Relaxed structures from a DFT study of the aqueous equilibrium [Ce(H2O)9]⁴⁺ + C2H4O7P2⁴⁻ ⇌ [Ce(C2H5O7P2)(OH)(H2O)4] + 4 H2O; ligand, in any protonation state: 1-hydroxyethane-1,1-diphosphonate

They can include metastable forms and fragments. Learned potentials proposed many of the starting structures.

A dissolved species (1 Ce, 18 H and 9 O atoms, charge +4, singlet), relaxed in B3LYP-D4 in a continuum of water:
28
pbc="F F F"
Ce -0.017 0.014 -0.011
O -0.725 -1.346 -1.948
O 1.093 -2.161 0.036
O -1.198 1.498 1.512
O -2.152 -1.122 0.337
O 1.666 0.154 -1.766
O -0.173 -0.966 2.226
O 2.042 0.46 1.227
O -1.535 1.215 -1.478
O 0.772 2.318 -0.334
H -0.091 -1.48 -2.673
H -1.112 -2.218 -1.756
H 1.907 -2.219 0.565
H 1.289 -2.586 -0.816
H -1.419 2.388 1.186
H -2.008 1.142 1.917
H -2.469 -1.133 1.256
H -2.899 -0.833 -0.215
H 2.23 0.945 -1.731
H 2.254 -0.609 -1.901
H 0.232 -1.833 2.398
H 0.058 -0.396 2.98
H 2.365 -0.232 1.829
H 2.804 0.738 0.691
H -2.076 0.656 -2.061
H -2.131 1.869 -1.075
H 1.077 2.805 0.451
H 0.216 2.932 -0.843

A dissolved species (1 Ce, 20 H and 10 O atoms, charge +4, singlet), relaxed in B3LYP-D4 in a continuum of water:
31
pbc="F F F"
Ce -0.006 -0.006 0.091
O -2.277 -0.613 -0.721
O 0.639 2.439 0.184
O 2.002 0.658 -1.232
O 1.865 -1.608 0.373
O -1.689 1.584 1.049
O -0.736 -2.413 0.408
O -0.832 -0.674 2.335
O -0.833 1.382 -1.786
O 1.476 0.582 1.991
O 0.093 -1.396 -2.001
H -2.891 0.124 -0.873
H -2.743 -1.255 -0.159
H 1.592 2.616 0.113
H 0.344 2.886 0.995
H 1.841 1.256 -1.982
H 2.564 -0.057 -1.575
H 1.931 -2.31 -0.296
H 2.762 -1.252 0.49
H -2.472 1.147 1.423
H -2.032 2.223 0.4
H -0.266 -2.856 1.135
H -0.55 -2.945 -0.385
H -0.861 0.03 3.005
H -1.705 -1.102 2.354
H -0.852 0.983 -2.672
H -0.364 2.229 -1.867
H 1.753 -0.159 2.556
H 2.286 1.072 1.771
H 0.731 -1.114 -2.678
H -0.769 -1.449 -2.448

A dissolved species (1 Ce, 16 H and 8 O atoms, charge +4, singlet), relaxed in B3LYP-D4 in a continuum of water:
25
pbc="F F F"
Ce -0.014 -0.003 0.004
O -2.237 0.815 0.459
O 1.262 -1.452 -1.425
O -0.988 0.422 -2.158
O -0.468 -0.891 2.189
O -1.369 -1.954 -0.358
O 0.259 1.921 1.433
O 2.13 -0.39 1.041
O 1.397 1.571 -1.149
H -2.68 0.467 1.253
H -0.515 2.227 1.937
H -0.59 -0.283 2.939
H 2.157 -0.433 2.013
H 2.227 -1.507 -1.315
H -1.482 -0.299 -2.587
H 1.827 2.28 -0.64
H -2.884 0.771 -0.267
H 1.085 -1.424 -2.382
H -2.337 -1.863 -0.382
H 2.866 0.185 0.764
H -1.128 -1.6 2.279
H -1.121 -2.589 -1.053
H 2.053 1.234 -1.783
H -0.464 0.862 -2.85
H 1.018 1.933 2.042

A dissolved species (1 Ce, 18 H and 9 O atoms, charge +4, singlet), relaxed in B3LYP-D4 in a continuum of water:
28
pbc="F F F"
Ce 0.023 0.007 0.036
O -0.979 -0.745 2.135
O 1.281 2.121 0.022
O -0.766 1.354 -1.851
O -0.187 -1.368 -1.99
O -2.313 -0.698 -0.258
O 1.686 0.087 1.812
O 2.136 -0.176 -1.157
O 0.647 -2.324 0.402
O -1.279 1.791 1.056
H -2.98 -0.164 0.206
H 2.392 0.744 1.688
H -0.624 2.314 -1.798
H -0.645 -2.223 -1.921
H -0.406 -0.86 2.912
H 1.399 -2.66 -0.117
H -1.945 1.506 1.705
H 2.952 -0.055 -0.641
H 0.833 2.919 0.349
H -0.511 -0.942 -2.802
H -2.631 -0.799 -1.172
H 2.251 -0.988 -1.679
H 0.797 -2.604 1.321
H 2.115 -0.742 2.086
H -1.695 1.228 -2.11
H -1.718 2.423 0.461
H -1.568 -1.519 2.105
H 1.736 2.374 -0.8

A dissolved species with 12 outer waters (1 Ce, 42 H and 21 O atoms, charge +4, singlet), relaxed in B3LYP-D4 in a continuum of water:
64
pbc="F F F"
Ce -0.148 -0.627 -0.409
O -0.534 -2.239 -2.265
O 0.818 -2.807 0.144
O -1.895 0.893 0.417
O -2.232 -1.919 -0.214
O 1.784 -0.661 -1.909
O -0.578 -1.016 1.938
O 1.884 -0.252 0.839
O -1.295 0.289 -2.377
O 0.522 1.677 -0.688
H -0.055 -2.075 -3.108
H -0.499 -3.202 -2.073
H 1.038 -2.97 1.091
H 0.391 -3.621 -0.214
H -1.629 1.726 0.881
H -2.59 0.466 0.968
H -2.812 -1.624 0.527
H -2.771 -1.816 -1.035
H 2.487 0.01 -1.757
H 1.634 -0.776 -2.877
H 0.04 -1.627 2.405
H -0.747 -0.25 2.547
H 1.842 0.161 1.742
H 2.616 0.203 0.35
H -2.129 -0.213 -2.548
H -1.53 1.244 -2.326
H 0.905 2.153 0.102
H -0.138 2.284 -1.097
O -3.734 -0.669 1.724
H -3.612 -0.876 2.664
H -4.691 -0.562 1.601
O -1.471 2.994 -2.01
H -1.3 3.611 -2.74
H -2.194 3.389 -1.497
O -0.858 1.062 3.628
H -1.415 1.033 4.42
H -1.103 1.879 3.131
O 3.69 0.935 -0.788
H 4.601 0.605 -0.81
H 3.755 1.909 -0.642
O -1.167 3.096 1.838
H -0.237 3.347 1.642
H -1.683 3.916 1.862
O 1.536 3.079 1.347
H 2.355 3.393 0.904
H 1.813 2.451 2.051
O 1.198 -2.867 2.851
H 2.053 -2.586 3.215
H 0.912 -3.617 3.397
O 0.979 -1.374 -4.4
H 0.56 -0.748 -5.011
H 1.545 -1.938 -4.95
O -0.41 -4.789 -1.264
H -1.245 -5.195 -0.98
H 0.12 -5.512 -1.635
O 1.826 1.042 3.191
H 0.916 1.025 3.571
H 2.441 0.853 3.916
O 3.767 3.637 -0.201
H 4.592 3.94 0.211
H 3.612 4.253 -0.936
O -3.534 -1.292 -2.558
H -3.576 -1.94 -3.279
H -4.418 -0.895 -2.515

A dissolved species with 12 outer waters (1 Ce, 42 H and 21 O atoms, charge +4, singlet), relaxed in B3LYP-D4 in a continuum of water:
64
pbc="F F F"
Ce -0.078 -0.361 -0.61
O -0.722 -1.764 -2.608
O 0.536 -2.691 -0.414
O -1.171 1.342 0.768
O -2.246 -1.405 -0.224
O 1.858 -0.598 -2.108
O -0.453 -1.063 1.759
O 1.976 0.018 0.737
O -1.527 0.723 -2.192
O 0.843 1.809 -1.196
H -0.662 -1.29 -3.453
H -0.186 -2.568 -2.706
H 0.424 -3.158 0.456
H 1.425 -2.943 -0.778
H -1.228 2.298 0.511
H -2.066 1.063 1.097
H -2.714 -0.957 0.525
H -2.862 -1.298 -0.989
H 2.555 0.066 -1.895
H 2.314 -1.472 -2.033
H -0.257 -2.006 1.998
H -0.042 -0.514 2.445
H 1.759 0.571 1.527
H 2.671 0.505 0.225
H -2.45 0.365 -2.282
H -1.553 1.707 -2.289
H 1.22 2.381 -0.475
H 0.269 2.413 -1.724
O 0.929 1.66 2.634
H 0.83 1.707 3.597
H 0.027 1.644 2.25
O 3.71 -2.171 1.134
H 4.583 -1.801 1.337
H 3.098 -1.402 1.106
O -1.073 4.023 0.277
H -1.548 4.63 0.865
H -0.118 4.097 0.508
O 2.7 -3.998 2.931
H 2.867 -3.696 3.837
H 3.136 -3.33 2.348
O 1.592 3.524 0.751
H 2.423 4.021 0.771
H 1.556 2.99 1.577
O 3.786 1.042 -0.997
H 4.703 0.727 -0.963
H 3.841 1.994 -1.175
O -5.48 0.947 -0.383
H -5.579 1.893 -0.584
H -6.383 0.632 -0.214
O -3.538 0.294 1.457
H -4.306 0.574 0.903
H -3.86 0.207 2.366
O -1.108 3.347 -2.318
H -1.235 3.836 -1.471
H -1.1 3.992 -3.041
O 3.011 -2.954 -1.38
H 3.421 -3.736 -1.778
H 3.472 -2.775 -0.524
O -3.915 -0.462 -2.154
H -4.375 -0.823 -2.927
H -4.584 0.033 -1.622
O 0.198 -3.638 2.056
H -0.401 -4.364 2.288
H 1.086 -3.838 2.466

A dissolved species with 12 outer waters (1 Ce, 40 H and 20 O atoms, charge +4, singlet), relaxed in B3LYP-D4 in a continuum of water:
61
pbc="F F F"
Ce 0.555 0.568 -0.008
O -1.226 2.021 0.696
O 2.01 0.148 -1.873
O -0.9 0.769 -1.911
O -0.23 -0.307 2.037
O -0.3 -1.595 -0.489
O 1.705 1.987 1.589
O 2.399 -0.694 0.816
O 1.044 2.774 -1.037
H -1.955 1.675 1.281
H 1.424 2.933 1.578
H 0.14 0.058 2.879
H 2.634 -0.911 1.755
H 2.691 -0.568 -1.771
H -0.593 0.431 -2.787
H 0.919 3.549 -0.434
H -1.684 2.495 -0.038
H 1.546 -0.009 -2.737
H -1.297 -1.613 -0.478
H 2.973 -1.218 0.203
H -1.101 -0.765 2.202
H -0.026 -2.055 -1.332
H 0.531 2.955 -1.84
H -1.495 1.552 -2.02
H 1.619 1.662 2.523
O 3.071 -1.243 3.387
H 4.019 -1.142 3.57
H 2.849 -2.141 3.682
O -4.291 0.803 -0.51
H -5.253 0.76 -0.62
H -4.138 0.992 0.447
O -2.651 2.726 -1.522
H -2.997 3.511 -1.972
H -3.42 2.155 -1.278
O -2.608 -1.441 2.308
H -2.836 -1.713 1.385
H -2.792 -2.196 2.888
O 0.392 -0.45 -3.927
H 0.49 -0.363 -4.886
H 0.349 -1.415 -3.714
O 0.891 4.531 1.019
H 1.488 5.292 1.098
H 0.024 4.844 1.324
O 1.306 0.753 3.948
H 1.186 1.098 4.845
H 1.998 0.052 3.986
O -3.365 1.15 2.052
H -3.214 0.227 2.365
H -3.734 1.646 2.799
O -2.989 -1.634 -0.369
H -3.491 -0.798 -0.538
H -3.452 -2.334 -0.855
O 0.346 -2.887 -2.755
H 1.196 -3.381 -2.653
H -0.322 -3.553 -2.983
O 3.721 -1.811 -1.227
H 4.68 -1.729 -1.34
H 3.462 -2.687 -1.606
O 2.762 -4.124 -2.323
H 3.233 -4.452 -3.107
H 2.71 -4.886 -1.722

A dissolved species with 12 outer waters (1 Ce, 40 H and 20 O atoms, charge +4, singlet), relaxed in B3LYP-D4 in a continuum of water:
61
pbc="F F F"
Ce 0.324 0.659 -0.402
O -2.001 1.214 -0.144
O 1.957 -0.487 -1.732
O -0.624 0.73 -2.66
O -0.048 -0.342 1.773
O -0.65 -1.552 -0.701
O 0.141 2.486 1.068
O 2.499 0.687 0.729
O 1.339 2.539 -1.463
H -2.415 0.924 0.706
H -0.453 2.487 1.88
H 0.471 0.13 2.47
H 2.378 0.877 1.69
H 2.479 -1.164 -1.231
H -1.551 0.398 -2.683
H 1.824 3.133 -0.84
H -2.579 0.859 -0.866
H 1.657 -0.856 -2.606
H -1.584 -1.633 -0.354
H 2.924 -0.204 0.677
H 0.282 -1.276 1.774
H -0.673 -1.983 -1.594
H 1.96 2.313 -2.217
H -0.12 0.179 -3.311
H 0.905 3.1 1.175
O 1.728 0.994 3.355
H 1.523 1.883 3.685
H 2.203 0.549 4.075
O 2.345 3.994 0.631
H 2.343 4.964 0.635
H 3.205 3.733 0.996
O -3.239 0.289 2.106
H -2.914 -0.334 2.811
H -4.147 0.531 2.343
O -3.211 -1.712 0.061
H -3.577 -2.566 0.337
H -3.36 -1.092 0.808
O -0.907 -2.898 -3.062
H -0.707 -3.846 -2.994
H -1.823 -2.853 -3.383
O -1.546 2.415 3.08
H -1.149 2.098 3.906
H -2.173 1.71 2.813
O -3.224 -0.081 -2.182
H -3.424 -0.822 -1.568
H -4.066 0.19 -2.578
O 3.198 -1.883 0.185
H 2.492 -2.411 0.628
H 4.012 -2.407 0.214
O 2.938 1.744 -3.426
H 3.114 0.865 -3.048
H 3.803 2.181 -3.469
O 0.87 -2.844 1.241
H 0.3 -2.735 0.451
H 0.623 -3.689 1.647
O 0.824 -1.082 -4.048
H 0.236 -1.864 -3.925
H 1.208 -1.13 -4.936
O -2.134 -1.356 3.933
H -1.274 -1.517 3.512
H -2.534 -2.235 4.028

A dissolved species (2 C, 1 Ce, 14 H, 12 O and 2 P atoms, singlet), relaxed in B3LYP-D4 in a continuum of water:
31
pbc="F F F"
Ce 1.513 0.626 -0.814
O 0.278 -1.145 -0.2
P -0.975 -1.537 0.62
O -0.519 -1.768 2.133
O -1.689 -2.737 0.105
C -2.056 -0.037 0.709
C -3.294 -0.321 1.56
O -2.439 0.334 -0.631
P -1.092 1.4 1.41
O -0.052 1.738 0.284
O -2.017 2.547 1.681
O -0.328 0.829 2.611
H -3.857 -1.171 1.143
H -3.016 -0.565 2.595
H -3.947 0.564 1.572
O -0.425 0.893 -2.37
O 3.563 -0.804 -0.489
O 2.151 0.647 1.604
O 2.585 2.336 -1.391
O 2.178 -0.417 -3.035
H -1.223 0.686 -1.817
H 1.882 -1.334 -3.157
H 3.458 2.239 -1.811
H 3.541 -1.463 0.224
H 2.631 -0.119 1.955
H -3.11 -0.288 -0.957
H 3.862 -1.284 -1.28
H 1.862 0.062 -3.819
H -0.327 -0.875 2.548
H -0.439 0.261 -3.106
H 1.3 0.705 2.124

A dissolved species (2 C, 1 Ce, 14 H, 12 O and 2 P atoms, singlet), relaxed in B3LYP-D4 in a continuum of water:
31
pbc="F F F"
Ce 1.491 0.327 -0.813
O 0.072 -1.293 -0.172
P -1.216 -1.538 0.651
O -0.792 -1.798 2.168
O -2.058 -2.659 0.151
C -2.122 0.075 0.711
C -3.392 -0.052 1.552
O -2.448 0.462 -0.64
P -1.007 1.403 1.404
O 0.067 1.619 0.28
O -1.799 2.648 1.665
O -0.312 0.761 2.611
H -4.043 -0.84 1.142
H -3.153 -0.308 2.593
H -3.94 0.9 1.542
O -0.405 0.587 -2.435
O 3.643 -0.963 -0.467
O 2.124 0.253 1.605
O 2.592 1.992 -1.46
O 2.051 -0.946 -2.943
H -0.412 1.448 -2.883
H 1.436 -0.755 -3.67
H 3.397 1.863 -1.991
H 4.268 -0.584 0.172
H 2.465 -0.598 1.92
H -3.191 -0.079 -0.957
H 4.167 -1.164 -1.259
H 2.941 -0.837 -3.315
H -0.502 -0.925 2.571
H -1.21 0.574 -1.855
H 1.288 0.427 2.123

A dissolved species (2 C, 1 Ce, 16 H, 13 O and 2 P atoms, singlet), relaxed in B3LYP-D4 in a continuum of water:
34
pbc="F F F"
Ce 0.763 1.263 0.606
O 1.295 -0.576 -0.536
P 0.544 -1.649 -1.401
O -0.214 -0.93 -2.523
O 1.457 -2.764 -1.814
C -0.78 -2.307 -0.265
C -1.447 -3.54 -0.875
O -0.133 -2.648 0.978
P -2.029 -0.984 0.071
O -1.261 0.236 0.609
O -3.141 -1.456 0.944
O -2.596 -0.619 -1.38
H -1.912 -3.303 -1.842
H -0.698 -4.33 -1.032
H -2.229 -3.923 -0.201
O 1.926 3.336 -0.314
O 3.278 1.033 0.911
O 0.165 1.627 -1.856
O 0.822 2.334 2.426
O 1.057 -0.596 2.305
O -1.072 3.106 0.42
H -0.745 -3.168 1.525
H -1.834 -0.618 -2.029
H 1.971 4.09 0.295
H 1.532 3.681 -1.132
H 3.674 1.706 1.489
H 3.524 0.18 1.305
H -0.017 0.726 -2.243
H -0.634 2.153 -2.009
H 0.15 3.004 2.635
H 0.616 -1.388 1.904
H 0.582 -0.414 3.131
H -0.769 3.92 -0.014
H -1.847 2.818 -0.089
